Computed values

Crystal; Symmetry; Case; Theory; Remark; ΔE_sub [eV]
InNaSe₂; R3̄m, #166; substitutional arsenic impurity at the selenium site (As_{Se}), substitution level 1/14; SevenNet-l3i5 (machine-learned potential); -; 1.45
YLaO₃; P3̄m1, #164; substitutional nitrogen impurity at the oxygen site (N_{O}) (next to 4 Y), substitution level 1/18; r²SCAN+D3(BJ)-ATM; doubtful: it includes the strain energy of another functional's geometry; 5.81
WSeTe; P3m1, #156; substitutional vanadium impurity at the tungsten site (site 1 of 4), substitution level 1/12; PBE+D3(BJ); -; -0.40
AlGa₅N₆; P3m1, #156; substitutional cadmium impurity at the gallium site (Cd_{Ga}) (site 5 of 5), substitution level 1/20; SevenNet-0 (machine-learned potential); -; 3.25